Simulation summary

Calculations on CsK(H$_6$TeO$_6$)(SO$_4$) (#14) with r2SCAN meta-GGA yield a magnitude of the K quadrupole coupling constant of 2.29 MHz, a K NQR frequency ν$_{NQR}$ (highest line) of 1.19 MHz, a V$_{zz}$(Te) of -2.44 ×10²¹ V/m², a quadrupole asymmetry parameter for tellurium of 0.84, a V$_{zz}$(S) of 0.59 ×10²¹ V/m² and a quadrupole asymmetry parameter for sulfur of 0.92. With r2SCAN meta-GGA, we obtain for Cr$_2$Ni$_3$Rh$_3$ (#47) a shear modulus of 120 GPa, a Young's modulus of 300 GPa, a Poisson's coefficient ν of 0.25, a crystallographic density D$_x$ of 9.83 g/cm³, a bulk modulus −V(∂P/∂V) of 202 GPa and a universal anisotropic index of 0.50. With r2SCAN meta-GGA, we obtain for LaNiZnSn$_2$ (#129) a mean imaginary part of the interband dielectric function from 800 to 2500 nm of 27. With r2SCAN+U, we obtain for Ca$_2$WMoO$_6$ (#12) a V$_{zz}$(Mo) of 5.33 ×10²¹ V/m², a quadrupole asymmetry parameter for molybdenum of 0.34, a magnitude of the Mo quadrupole coupling constant of 2.83 MHz and a Mo NQR frequency ν$_{NQR}$ (highest line) of 0.832 MHz. With r2SCAN+rVV10, we obtain for NbOCl$_2$ (#12) a distance between the nearest niobium and oxygen atoms of 1.92 Å and a distance between the nearest niobium and chlorine atoms of 2.43 Å. Calculations on CuMnAu2O6 (C2/c) with r2SCAN+U yield an O 2p electron count per atom (filled states) of 5.0 and an occupied O 2p band center relative to the valence band maximum of -3.92 eV. Calculations on SrAuScS$_3$ (#62) with r2SCAN meta-GGA yield a r2SCAN band gap without spin-orbit coupling of 0.29 eV. With HSE06 hybrid DFT, we obtain for AgOCN (P21/m) a theoretical bandgap of 4.5 eV. With r2SCAN meta-GGA, we obtain for RbGd(SO$_4$)$_2$·H$_2$O (#14) an energy offset to the valence-band maximum of the other spin channel of 0.01 eV. With r2SCAN meta-GGA, we obtain for La$_3$Ir$_3$Zn$_2$ (#63) a distance between the nearest iridium and zinc atoms of 2.57 Å and a distance between the nearest lanthanum and iridium atoms of 2.91 Å. With r2SCAN meta-GGA, we obtain for Y$_2$Pt$_4$In$_3$Ge (#115) an Y 4d contribution to N(E$_F$) in states per eV per Y atom of 0.46, a Pt 5d contribution to N(E$_F$) in states per eV per Pt atom of 0.17, an In 5s contribution to N(E$_F$) in states per eV per In atom of 0.037, an In 5p contribution to N(E$_F$) in states per eV per In atom of 0.26, a Ge 4s contribution to N(E$_F$) in states per eV per Ge atom of 0.015 and a Ge 4p contribution to N(E$_F$) in states per eV per Ge atom of 0.23. Calculations on LaCu2Zn (R-3m) with r2SCAN meta-GGA yield a real relative permittivity (n² − k²) at 633 nm of -8.7 and an absorptive part ε$_2$ of the complex permittivity for 633 nm light of 12.